crystal & case & theory & ionisation energy [eV] \\
\hline
monoclinic ZnAs₂ & (001) slab, slab thickness = 3.9 Å & HSE & 5.51 \\